First-principles data

formula  space group  method  resistivity times mean free path along worst axis [×10⁻¹⁶ Ω m²]
Pd3CuAu12  P4/mmm  DFT-r2SCAN  10.7
Sc2RhZn3  R-3m  DFT-r2SCAN  12.0
ScCrC2  P6_3/mmc  DFT-r2SCAN  24.0
MgCo2Sn4  R-3m  DFT-r2SCAN  46.3